Simulation summary

Lu6Ni2Sn (space group Immm, no. 71) / DFT-r2SCAN / N(EF) 0.65 per eV per atom
Cs2Au2ZrTe4 (space group C222) / r²SCAN+rVV10 shifted to the HSE06 gap / calculated absorption onset relative to the band gap 0.38 eV / photon energy hν at the 10 per micron onset of direct absorption 2.42 eV / direct absorption coefficient at 589 nm 0.00 per μm / limiting efficiency of a 0.5-micrometre-thick solar cell based on the direct absorption spectrum 14.6 %